Simulation summary

insertion RhH(CO)4(g) + GeH2(g) → Rh(GeH3)(CO)4(g) | PBE0-D3(BJ)//ωB97X-D3(BJ) (remark: the same calculation in ωB97M-V missed its lab check on transition metals' reaction enthalpies) | ΔH_rxn at 298 K: -222.5 kJ mol⁻¹
amorphous Ga-Zn oxide (Ga:Zn = 2:1), Zn atom (bonded to 4 O; 3.57 Å from the defect) at an O vacancy (charge 0; the missing O was bonded to 3 Ga; nearest metals Ga at 1.4 Å, Ga at 1.6 Å, Ga at 2.0 Å, Zn at 3.4 Å and Ga at 3.5 Å) | r2SCAN meta-GGA (remark: not checked against measurements; a learned potential made the glass; with the core hole its sign may differ) | Zn 1s binding energy shift in the initial-state approximation, relative to the Zn mean in the pristine film: 0.41 eV | initial-state ΔBE(Zn 1s) vs. the same atom without the defect: 0.02 eV
reaction Rh(acac)(cod)* → Rh(acac)* + cod* on Rh(111) precovered with 11.4 Al per nm², 1.57 nm² cell, acac: acetylacetonate, cod: 1,5-cyclooctadiene | harmonic transition-state theory on RPBE//rev-vdW-DF2 (remark: the layer has a lower arrangement that the search missed; the barrier may be far too high, as the path may not begin at the reactant's lowest pose; the saddle has no imaginary mode on a rigid slab; the surface itself rearranges; the search may have missed a lower arrangement of the layer; may be too fast, as any rise to the separated fragments isn't counted) | base-10 logarithm of the reactive sticking coefficient at 300 °C: 0.0
cubic RuSi (Pm-3m), vacancy-mediated Co diffusion, on Si's site, paired with a vacancy of Si | RPBE on r²SCAN geometries (remark: the same calculation in r2SCAN missed its lab check; a structure wasn't relaxed in its final electronic state; may not be converged with the cell's size) | extrinsic diffusion activation energy (fixed vacancy concentration): 2.75 eV
AsGa, Co interstitial defect, charge +1, spin 1, about Td symmetry, nucleus: As with 4 Ga at 2.41 to 2.46 Å, 4.98 Å from the atom with the most spin, mean of 4 alike | HSE06 hybrid DFT (remark: the isotropic part lacks core polarization; in a test radical the isotropic part was over 25% off the all-electron value) | smallest-magnitude principal value of the ⁷⁵As hyperfine tensor: -2.04 MHz | intermediate-magnitude principal value of the ⁷⁵As hyperfine tensor: -2.04 MHz | largest-magnitude principal value of the ⁷⁵As hyperfine tensor: -2.09 MHz
shorted capacitor of polar (Pca21) Hf0.5Zr0.5O2 (001) on Ti-ended TiN(111) and under RuAl(110), 8 cation planes thick, ordered alloy, rock-salt TiN and CsCl-type RuAl strained to fit the film, abrupt single-domain model, polarization counted from cubic fluorite, at the top electrode | PBEsol on r²SCAN+rVV10 geometries (remark: the same calculation in r2SCAN+rVV10 missed its lab check; includes any change in the interface's bonding) | change in electron barrier height on polarisation reversal (pointing away from the electrode minus towards it): -0.31 eV
intermediate species in the vapor-phase ligand exchange of HfI4 with Al(C2H5)3 producing Hf(C2H5)I3 and Al(C2H5)2I, singlet, with both the old and the new bonds | ωB97X-D3(BJ) | distance between the Al and I atoms that become bonded in the reaction: 2.59 angstrom | Mayer bond order of the new Al–I bond made by the reaction: 0.72
OH⁻ + N(CH3)4⁺ cleavage of GeH3-H at its Ge-H bond in water, 3 further explicit waters, etchant at 1 mol/L, its parts already together, associative path | ωB97M-V/SMD//B3LYP-D4 (remark: this method missed its lab check; the vibrations don't confirm a saddle) | electronic energy change from the separated reactants to the first transition state (forming the Ge-O bond): 56.1 kJ mol⁻¹